{"compound": "an O vacancy with added H near the interface of amorphous SiO2 on amorphous InGaZnO4 (model 2)", "system": "5.7 Å into the amorphous SiO2 from interface 2", "method": "DFT-HSE06", "remark": "one site in one model; the passivant doesn't stay bonded at the defect; its depth differs with its charge", "net spin moment (charge state +3) [μB]": 0.00, "length of the H atom's shortest bond, to O (charge state +3) [Å]": 0.970, "intrinsic atomic orbital (IAO) charge of the H atom (charge state +3) [e]": 0.41}
{"compound": "rutile SnO2", "space_group": "P42/mnm, no. 136", "system": "Os replacing Sn (Os_Sn), charge +2, atom: Sn with 6 O at 2.04 to 2.25 Å, 3.8 Å from the defect", "method": "PBEsol ΔSCF on r2SCAN geometries", "remark": "such values missed their lab check, which had only other elements", "core-level Sn 3d binding-energy shift (relative to the perfect crystal) [eV]": 0.72}
{"compound": "lone Zr atom on a substrate-free pristine 1T-TiS2 single layer", "system": "at the transition state for passing through", "method": "r2SCAN+rVV10", "remark": "the spin state depends on the k-mesh", "Hirshfeld moment of Zr [μB]": 0.07, "net spin moment [μB]": 0.02}
{"compound": "gaseous LaH", "system": "name: lanthanum monohydride", "method": "ωB97M-V//ωB97X-D3(BJ)", "remark": "not checked against measurements; spin-contaminated; not a one-electron transition, so may not be a spectrum's first strong band", "vertical ionization energy [eV]": 5.50}
{"compound": "parallel-stacked bilayer MoS2 along the AbA BcB → AbA CaC sliding path", "system": "at -4% biaxial strain, sites lettered from the bottom, anions in capitals", "method": "optB86b-vdW", "remark": "not checked against measurements", "lattice constant (fixed at the lone layer's with this strain) [Å]": 3.035, "change in the electrostatic potential step (vacuum above minus below) [mV]": 89.6, "switchable 2D polarization (half the magnitude of the change in the vertical dipole per area) [pC/m]": 0.397, "2D elastic constant C11 of one layer [N/m]": 185.7, "2D elastic constant C12 of one layer [N/m]": 40.3}
{"compound": "bimolecular oxidative-addition reaction between MoCl4(g) and H2(g) producing MoH2Cl4(g)", "method": "PBE0-D3(BJ)//ωB97X-D3(BJ)", "remark": "the same calculation in ωB97M-V missed its lab check on transition metals' reaction enthalpies", "reaction enthalpy at 298 K [kJ/mol]": 145.0}
{"compound": "gas-phase dissociative electron attachment e⁻ + InMe(iPr) → InMe⁻ + iPr", "method": "CCSD(T)//ωB97X-D3(BJ)", "remark": "not checked against measurements", "thermochemical threshold energy at 0 K [eV]": 0.56}
{"compound": "Zn1 Zr2", "space_group": "I4/mmm, no. 139", "system": "r2SCAN structure", "method": "LAK", "remark": "the lattice has imaginary phonons at 295 K in one or more functionals", "mean Fermi velocity [×10⁵ m/s]": 4.30}
{"compound": "an extra Zn atom in silicon-rich hydrogenated amorphous silicon nitride (SiN:H) with 13% H", "system": "mean over cells' lowest sites", "method": "DD-PBE0 on r2SCAN geometries", "remark": "not checked against measurements; the glass is a bond-switching model", "transition level above valence band (+2/0) [eV]": 1.22}
{"compound": "SiHF2 on Ni-terminated delta-Ni2Si(100) (axes b < a < c)", "method": "rev-vdW-DF2", "net Bader charge on the adsorbate [e]": 0.06, "work function change on adsorption (one adsorbate per 1.05 nm²) [eV]": 0.45, "highest harmonic wavenumber of the adsorbate [cm-1]": 1596}
{"compound": "clean Cu(111) surface", "system": "reaction [CH3S]* + Ru(tmm)(CO)3 → [CH3S]Ru(tmm)(CO)2* + CO (Ru(tmm)(CO)3 = tricarbonyl(trimethylenemethane)ruthenium) at a full inhibitor layer of methanethiol (bound by MeSH → CH3S* + ½ H2; 6.1 per nm²), less one molecule per cell,, 1.48 nm² cell", "method": "rev-vdW-DF2//r2SCAN+rVV10", "remark": "not checked against measurements", "reaction energy (from the separated reactants to the adsorbed products) [eV]": 0.15}
{"compound": "NH3 adsorbed on β-Si3N4(0001) with 6.0 Si-H and 6.0 NH per nm²", "system": "coverage 0.67 per nm², intact", "method": "r2SCAN+rVV10", "remark": "not checked against measurements", "adsorption energy (negative if bound) [eV]": -0.35}
{"compound": "bare Mo(110)", "system": "inhibitor layer of FC6H4NH2 (bound by FC6H4NH2 → C6H5NF* + ½ H2), 1.54 nm² cell", "method": "rev-vdW-DF2//r2SCAN+rVV10", "remark": "r2SCAN+rVV10 missed its lab check on layers' densities and losses; the full layer is bonded otherwise than a lone molecule", "reaction energy per added molecule (from 2 to 2.6 per nm²) [eV]": -1.68, "reaction energy per added molecule (from 2.6 to 3.3 per nm²) [eV]": -0.16}
{"compound": "gas-phase reaction ZnMe2(NH2Me) → ZnMe2 + MeNH2", "method": "ωB97M(2)//PBE0-D3(BJ)", "remark": "not checked against measurements", "bond dissociation enthalpy at 298 K [kJ/mol]": 34.4}
{"compound": "gaseous S2F10", "system": "name: disulfur decafluoride", "method": "ωB97M-V//ωB97X-D3(BJ)", "F 2p share of the extra electron's orbital in the relaxed anion [%]": 48, "S 3s share of the extra electron's orbital in the relaxed anion [%]": 34, "S 3p share of the extra electron's orbital in the relaxed anion [%]": 14, "root-mean-square radius of the extra electron's orbital in the relaxed anion [Å]": 1.9}
{"compound": "α-cristobalite SiO2(101) with 4.9 Si-CH3 per nm²", "system": "recoil ejection of CH3 from the surface, kick along the outward normal to the group CH3 as a whole, which has 1 C-Si bond to the surface and whose C lies 0.70 Å below the highest atom, 1.63 nm² cell at 0 K, one trajectory after a recoil of 4.817 eV", "method": "r2SCAN molecular dynamics", "greatest force pulling the CH3 back [eV/Å]": 3.50, "rise of the CH3 at the greatest force [Å]": 0.520, "angle of its flight from the normal (as the CH3 comes clear) [degrees]": 35, "kinetic energy of its lateral motion (as the CH3 comes clear) [eV]": 0.08, "kinetic energy of its rotation and vibration (as the CH3 comes clear) [eV]": 0.01, "kinetic energy of the slab (as the CH3 comes clear) [eV]": 0.13}